First-principles data

Cleavage fracture on a (111) plane decorated with Pb_Ir substitutional defects in Ir in Fm-3m (3.91 Pb per nm² or 1 per 4 primitive cells of the plane, neutral cell, cut between atomic planes 2.22 Å apart, with Pb in the crystal before cleaving) was studied in r2SCAN, where its Bader charge on Pb equals 0.91 e, its d_min(Pb-Ir) equals 2.718 angstrom and its elongation along the sheet normal equals 0.17 angstrom.